Compound, Symmetry, System, expt., Theory, Remark, Result
franklinite (ZnFe2O4), -, -, -, r2SCAN+U and HSE06, -, highest polar longitudinal frequency 641 cm-1
GeSbSe, Pnna, at 600 K, -, r2SCAN+rVV10, -, median speed (heat carriers along the best direction) 1.3 km/s; median lifetime (heat carriers along the best direction) 13 ps
Bi2Te2S, "P2_1/m, no. 11", -, -, r2SCAN + SOC, "The undoped crystal's own electrons and holes change the coefficient by 10 μV/K or more up to 10¹⁹ per cm³ at 300 K, up to 10²⁰ at 600 K and up to 10²¹ at 900 K, and the second set's often at heavier doping and lower temperature too. Those values, of which some even have their sign reversed, hang on the gap, and on giving electrons and holes the same relaxation time. r2SCAN usually makes a gap too narrow. HSE06 gives these bands a gap of 0.18 eV", "undoped conductivity over relaxation time (third, 300 K) 0.25 ×10¹⁸ per Ω m s; undoped conductivity over relaxation time (third, 600 K) 1.4 ×10¹⁸ per Ω m s; undoped conductivity over relaxation time (third, 900 K) 2.8 ×10¹⁸ per Ω m s"
InSe3, "P1, no. 1", -, -, r2SCAN+rVV10 and r2SCAN, signs depend on the cell's orientation, piezoelectric strain coefficient (d11) 7.1 pC/N; piezoelectric strain coefficient (d12) -5.0 pC/N; piezoelectric strain coefficient (d13) -13.2 pC/N; piezoelectric strain coefficient (d14) -38.6 pC/N; piezoelectric strain coefficient (d15) 1.3 pC/N; piezoelectric strain coefficient (d16) -9.4 pC/N
Cd2As3I, "C2/c, no. 15", at 600 K, -, r2SCAN+rVV10, -, frequency below which heat is carried (50%) 25 cm-1; frequency below which heat is carried (90%) 99 cm-1
Sr2FeF6, "P2_1/c, no. 14", at 300 K, -, r2SCAN+U, -, frequency below which heat is carried (50%) 44 cm-1; frequency below which heat is carried (90%) 151 cm-1
CuMn2InSe4, "I-42m, no. 121", -, -, r2SCAN+rVV10, without LO-TO splitting, top optical phonon 233 cm⁻¹
galena (PbS), -, conduction electrons, -, r2SCAN + SOC, "The undoped crystal's own electrons and holes change the coefficient by 10 μV/K or more up to 10¹⁸ per cm³ at 300 K, up to 10¹⁹ at 600 K and up to 10¹⁹ at 900 K, and the second set's often at heavier doping and lower temperature too. Those values hang on the gap, and on giving electrons and holes the same relaxation time. r2SCAN usually makes a gap too narrow. HSE06 gives these bands a gap of 0.29 eV", Seebeck coefficient at 300 K (doping 1e+18 per cm³) -268 μV/K; Seebeck coefficient at 300 K (doping 1e+19 per cm³) -132 μV/K; Seebeck coefficient at 300 K (doping 1e+20 per cm³) -55 μV/K
HfSnS3, "Pnma, no. 62", p-type carriers, -, r2SCAN + SOC, "The undoped crystal's own electrons and holes change the coefficient by 10 μV/K or more up to 10¹⁸ per cm³ at 900 K, and the second set's often at heavier doping and lower temperature too. Those values hang on the gap, and on giving electrons and holes the same relaxation time. r2SCAN usually makes a gap too narrow. HSE06 gives these bands a gap of 1.67 eV", highest power factor over relaxation time (300 K) 5.5 ×10¹⁰ W/(m K² s); highest power factor over relaxation time (600 K) 12 ×10¹⁰ W/(m K² s); highest power factor over relaxation time (900 K) 17 ×10¹⁰ W/(m K² s)
Nd3AgSiSe7, "P6_3, no. 173", -, -, r2SCAN+rVV10, -, isochoric specific heat at 298 K 0.252 J/(g K)
hexagonal La2O2S, P-3m1, holes, -, HSE06 + SOC, -, Seebeck coefficient at 300 K (doping 1e+18 per cm³) 573 μV/K; Seebeck coefficient at 300 K (doping 1e+19 per cm³) 377 μV/K; Seebeck coefficient at 300 K (doping 1e+20 per cm³) 198 μV/K; Seebeck coefficient at 300 K (doping 1e+21 per cm³) 78 μV/K
CsSr(N3)3, "C2/c, no. 15", -, -, r2SCAN meta-GGA, -, electron Frohlich coupling 6.59; hole Frohlich coupling 10.2; mean longitudinal polar phonon 27 meV
AgIrS2, "P2_1/m, no. 11", conduction electrons, -, HSE06 + SOC, -, Seebeck coefficient at 600 K (doping 1e+18 per cm³) -622 μV/K; Seebeck coefficient at 600 K (doping 1e+19 per cm³) -424 μV/K; Seebeck coefficient at 600 K (doping 1e+20 per cm³) -233 μV/K; Seebeck coefficient at 600 K (doping 1e+21 per cm³) -87 μV/K
PbDyCuSe3, Pnma, -, -, r2SCAN meta-GGA, -, highest phonon frequency 202 cm-1; mean phonon frequency 110 cm-1; Debye temperature of the mean phonon frequency 211 K; widest phonon gap 0 cm-1; zero point energy 20.4 meV/atom; isochoric specific heat at 298 K 0.217 J/(g K)
langasite-type Ba3Ga2Ge4O14, -, -, -, r2SCAN meta-GGA, -, highest polar longitudinal frequency 830 cm-1
Sc2WO6, "P321, no. 150", -, -, r2SCAN meta-GGA, signs depend on the cell's orientation, Pockels coefficient (r11) 0.69 pm/V; Pockels coefficient (r41) -0.51 pm/V
BaTm2NiO5, "Pnma, no. 62", -, -, r2SCAN+U and HSE06, -, electronic permittivity 4.13; ionic permittivity 12.1; refractive index 2.03; birefringence 0.021; reflectance below the gap 0.116; electronic polarisability 14.4 Å³ per formula unit
ScIn2CrO6, "R3, no. 146", at 600 K, -, r2SCAN+U, -, frequency below which heat is carried in 100 nm grains (50%) 83 cm-1; frequency below which heat is carried in 100 nm grains (90%) 237 cm-1
Na3BiO4, "P2/c, no. 13", conduction electrons, -, r2SCAN + SOC, -, Seebeck coefficient at 900 K (doping 1e+18 per cm³) -532 μV/K; Seebeck coefficient at 900 K (doping 1e+19 per cm³) -335 μV/K; Seebeck coefficient at 900 K (doping 1e+20 per cm³) -156 μV/K
In2Te2S, "Imm2, no. 44", -, -, r2SCAN + SOC, -, undoped carriers of each sign (900 K) 1.1e+16 per cm³
D022 NbAl3, I4/mmm, -, "NbAl3 (tI8 (Al3Ti type), I4/mmm): band gap 0 eV (a metal, no gap)", r2SCAN meta-GGA, -, computed band gap 0.00 eV
VTe2, "C2/m, no. 12", -, -, r2SCAN+rVV10, -, thermal expansion at 300 K (a) 59.0 ppm/K; thermal expansion at 300 K (b) -11.4 ppm/K; thermal expansion at 300 K (c) -0.5 ppm/K
stannite Ag2CdGeSe4, -, conduction electrons, -, r2SCAN + SOC, "The undoped crystal's own electrons and holes change the coefficient by 10 μV/K or more up to 10¹⁸ per cm³ at 600 K and up to 10¹⁹ at 900 K, and the second set's often at heavier doping and lower temperature too. Those values hang on the gap, and on giving electrons and holes the same relaxation time. r2SCAN usually makes a gap too narrow. HSE06 gives these bands a gap of 0.81 eV", Seebeck coefficient at 900 K (doping 1e+18 per cm³) -133 μV/K; Seebeck coefficient at 900 K (doping 1e+19 per cm³) -141 μV/K; Seebeck coefficient at 900 K (doping 1e+20 per cm³) -76 μV/K
Au4Al3, "I4/mmm, no. 139", -, -, PBEsol + SOC, -, electron phonon coupling lambda 0.32; three lowest branches share of lambda 58 %; superconducting temperature 0.00 K; superconducting temperature anisotropic 0.00 K; Sommerfeld coefficient with phonon enhancement 3.1 mJ/(K² mol of formula units); states of both spins at Fermi level 0.14 per eV per atom